When BiRuO4 in Pna2_1, No. 33 is calculated with r2SCAN, the energy of formation is -1.2 eV/atom.
We ran r2SCAN+U on NiGaF5 in C2/c, No. 15 and found that its energy of formation is -2.6 eV/atom.
When Pt3CTe in Pc, No. 7 is calculated with r2SCAN+rVV10, the energy of formation is -0.1 eV/atom.
We ran r2SCAN on Mg4SnB2 in I4/mmm and found that its energy of formation is 0.2 eV/atom.
When Mn2NbSb in I4/mmm is calculated with r2SCAN, the energy of formation is 0.0 eV/atom.
When Zn2HfGeO6 in P4_2/mcm, No. 132 is calculated with r2SCAN, the energy of formation is -2.1 eV/atom.
We ran r2SCAN on MnBeSi in Cmcm, No. 63 (without spin polarization) and found that its energy of formation is -0.1 eV/atom.
When MgTaN2 in Cmcm is calculated with r2SCAN, the energy of formation is -1.4 eV/atom.
We ran r2SCAN on Mo6AgC in P4/nmm, No. 129 and found that its energy of formation is 0.0 eV/atom.
We ran r2SCAN+U on magnesium fluoride in Pbcn, No. 60 and found that its energy of formation is -3.8 eV/atom. As measured, MgF2 (sellaite, P42/mnm) has a formation enthalpy of -1124.2 kJ/mol (298.15 K).
When In4As2S3 in Cmc2_1, No. 36 is calculated with r2SCAN+rVV10, the energy of formation is -0.6 eV/atom.
When AuInHfO5 in C2/c is calculated with r2SCAN, the energy of formation is -2.0 eV/atom.
When Sc3WN5 in P-1, No. 2 is calculated with r2SCAN, the energy of formation is -1.6 eV/atom.
We ran r2SCAN on Ga2HfTaN5 in Pm, No. 6 and found that its energy of formation is -1.1 eV/atom.
We ran r2SCAN+rVV10 on Fe3Ni3Sb4 in P2/m, No. 10 and found that its energy of formation is -0.2 eV/atom.
When Ti4MoNi3 in Cmcm, No. 63 is calculated with PBEsol, the energy of formation is -0.3 eV/atom.
When Ba3CS in C2/m, No. 12 is calculated with r2SCAN, the energy of formation is -0.9 eV/atom.
When SrMnTiN3 in C2/m, No. 12 is calculated with r2SCAN, the energy of formation is -1.3 eV/atom.
We ran r2SCAN on Ba2ThGeO6 in P63/mmc and found that its energy of formation is -3.0 eV/atom.
When TiV5GaSb in Pmm2, No. 25 is calculated with r2SCAN, the energy of formation is -0.2 eV/atom.
When MnGeTeO6 in P4_2nm, No. 102 is calculated with r2SCAN+U+rVV10, the energy of formation is -1.6 eV/atom.
We ran r2SCAN on GdNbSiN4 in Pnma and found that its energy of formation is -1.3 eV/atom.
We ran r2SCAN on LiTiPtAl in F-43m, No. 216 and found that its energy of formation is -0.9 eV/atom.
When AcBiOS2 in P4/nmm, No. 129 is calculated with vdW-DF3-opt2, the energy of formation is -1.9 eV/atom.